## Zn3BO3F3 (P63/m)
r2SCAN results
shear modulus: 47 GPa
Young's modulus: 124 GPa

## Al4Re7Mo (P4mm)
r2SCAN results
formation energy: -0.23 eV per atom

## Al2Ti2C (P-3m1)
r2SCAN+rVV10 results
density: 3.80 g/cm³
energy above competing phases: 109 meV/atom
cohesive energy: 5.61 eV/atom
states at Fermi level: 0.40 per eV per atom

## Zr10Sc7Li4N19 (P3m1)
r2SCAN results
shear modulus: 151 GPa
Young's modulus: 362 GPa

## WO3 (P-3m1)
r2SCAN results
bulk modulus: 130 GPa
observed: WO3 (P21/c): bulk modulus 27 GPa

## AgTeO3 (P21/m)
r2SCAN results
net magnetic moment: 0.00 μB per atom

## Sc2Y2CsGeS4 (R-3m)
r2SCAN results
net magnetic moment: 0.00 μB per atom

## MgSi(BO3)2 (R-3)
r2SCAN results
density: 3.45 g/cm³
energy above competing phases: 61 meV/atom
cohesive energy: 6.36 eV/atom

## Be2SiC2 (P63cm)
r2SCAN results
volume: 8.4 Å³ per atom

## Zr3Si3TeSe2 (P4/nmm)
r2SCAN+rVV10 results
volume: 19.8 Å³ per atom

## SnTl3Pt2 (Pn-3m)
r2SCAN results
shear modulus: 22 GPa
Young's modulus: 61 GPa

## GaNaSi (P4/nmm)
r2SCAN results
shear modulus: 20 GPa
Young's modulus: 51 GPa

## Mg2TaN3 (Fddd)
r2SCAN results
shear modulus: 151 GPa
Young's modulus: 363 GPa

## CoHfP (Pnma), (210) face
RPBE results
remark: on (210), next to Co, Hf and P
energy of N2's fragments side by side in RPBE: 0.82 eV

## ZnSc4HfAs6O24 (Cm)
evGW0 from r2SCAN results
least direct gap by evGW0: 6.46 eV

## CdCuAgSiSe4 (I-4)
DD-RSH-CAM with spin-orbit coupling results
calculated excess of the least direct gap over the band gap by DD-RSH-CAM: 0.00 eV

## CsKNa2Li12Si4O16 (I4/m), (130) surface
r2SCAN results
surface energy: 0.80 J/m²

## Ta3BiO9 (P21/m)
HSE06 results
formation energy: -2.62 eV per atom

## Mg2Cu3SbO6 (C2/m)
the study of doping limits (r2SCAN+rVV10, against HSE06's band edges) results
p-type doping limit above the valence-band top: -0.82 eV

## YZr2 (P6/mmm), (20-21) surface
r2SCAN results
surface energy: 1.55 J/m²

## W2O5 (C2/c)
r2SCAN+U results
density: 9.02 g/cm³
energy above competing phases: 59 meV/atom

## Sn16Au4Pd11Os (P-3m1), (10-11) face
r2SCAN results
surface energy: 0.96 J/m²

## LaSi2 (P4332), (310) face
r2SCAN results
surface energy: 0.72 J/m²

## Hf2MgN3 (Pnma), (010) face, slab: large
RPBE results
adsorption energy of H by RPBE: -0.12 eV